Computed values

| formula | symmetry | case | method | remark | result | observed |
|---|---|---|---|---|---|---|
| tetragonal ZnZrSc2 | P4/mmm | - | MS-B86bl | doubtful: the average over energy may be far from the value at the Fermi level itself, and can even change the other way | density of states within about 0.2 eV of the Fermi level 0.997 states/eV per atom | - |
| tetragonal MgCaSbH | P4/nmm | in the CaMgBiH lattice | TPSSh | - | theoretical smallest direct gap 1.584 eV | - |
| hexagonal Zn3Pd2Sc | P6/mmm | - | PBEsol | - | bulk modulus 128 GPa | - |
| cubic InCo2Hf | Fm-3m | - | r²SCAN | - | volume 15.0 Å³ per atom | - |
| monoclinic TlRbKI3 | C2/c | - | optB86b-vdW | doubtful | hole mass (harmonic mean over directions) 1.012 m_e | - |
| monoclinic SnZrTiS6 | Cm | - | r2SCAN+D3(BJ) | - | volume 21.9 Å³ per atom | - |
| monoclinic ordered Lu2Te2.5S0.5 | Pm | - | PBEsol | - | longitudinal speed of sound in a polycrystal 2.797 km/s; transverse speed of sound in a polycrystal 1.550 km/s; elastic Debye temperature 164.2 K | - |
| rhombohedral ZnYPO | R-3m | shear strain of +4.5% between the [1-100] and [11-20] directions | HSE06 | - | mean distance to the nearest neighbour 2.297 Å; shortest distance from P to its first shell of neighbours 2.358 Å; longest distance from P to its first shell of neighbours 2.562 Å | - |
| trigonal Pb6SSe4Te | P3m1 | - | r²SCAN | - | volume 29.8 Å³ per atom | - |
| CuAl2-type NiTa2 | - | - | HSE12 | - | density of states within about 0.2 eV of the Fermi level 0.644 states/eV per atom | - |
| WRu | Pmma | on the lattice of WPt | MS-PBEl | - | theoretical band gap 0.00 eV | unstrained WRu (phase not stated): band gap 0 eV (a metal, no gap) |
| orthorhombic Ni5Mg | Cmmm | - | PBEsol | - | longitudinal speed of sound in a polycrystal 6.016 km/s; transverse speed of sound in a polycrystal 3.267 km/s; elastic Debye temperature 485.2 K | - |
| tetragonal HfZnCu2S4 | I-42m | - | r²SCAN | doubtful | mean electron mass 0.68 electron masses | - |
| trigonal SnSi5C4Ge2 | P3m1 | - | PBEsol | - | energy of formation 0.31 eV per atom | - |
| tetragonal Bi2Ca2Sr3O2 | P-4m2 | - | r²SCAN | - | mean electron mass 0.23 electron masses | - |
| tetragonal PdTi2Sb3 | P-4m2 | - | LDA | - | density of states within about 0.2 eV of the Fermi level 0.763 states/eV per atom | - |
| K3PSe3S | Cm | - | r²SCAN | - | theoretical band gap 2.71 eV | - |
| tetragonal KRb2TeF | P4/mmm | - | PBEsol | - | mean electronic relative permittivity 3.797; long-wavelength refractive index (mean over directions) 1.949; birefringence (extraordinary less ordinary index) -0.003 | - |
| Sn2O3 | R-3 | - | rVV10 | - | volume 17.3 Å³ per atom | - |
| trigonal PbGe8Si3 | P3m1 | - | PET-OMAD-S (machine-learned potential) | - | lowest optical phonon at the zone centre (negative if imaginary) 28.24 cm⁻¹ | - |
| CaPt2GaGe | I4mm | - | optB86b-vdW | - | density of states within about 0.2 eV of the Fermi level 0.542 states/eV per atom | - |
| MgSe2 | Pnnm | on the lattice of MgTe2 | GLLB-SC | - | theoretical smallest direct gap 2.005 eV | - |
| orthorhombic CdLa2Si2 | Immm | - | r2SCAN+rVV10 | - | density of states within about 0.2 eV of the Fermi level 0.848 states/eV per atom | - |
| TiMnRhSn | F-43m | - | HISS | - | theoretical band gap 0.96 eV | - |